Crystal, Space group, Functional, per-atom electron population of the occupied H(1s) states, Normalized first moment of the occupied H 1s projected density of states about the VBM [eV], per-atom electron population of the occupied S(3p) states, Normalized first moment of the occupied S 3p projected density of states about the VBM [eV], per-atom electron population of the occupied O(2p) states, Normalized first moment of the occupied O 2p projected density of states about the VBM [eV]
H2SO4 (sulfuric acid), P2_1/c, r2SCAN+rVV10, 0.4, -8.09, 1.3, -6.29, 4.8, -2.85